With DFT-PBE, we obtain for Fe3P2O10 in C2/m (+1% uniaxial strain along [100]) a volume of 12 Å³/atom. With DFT (LDA), we obtain for NbNBr in Pmn21 a density of states within about 0.2 eV of the Fermi level of 0.461 states/eV per atom.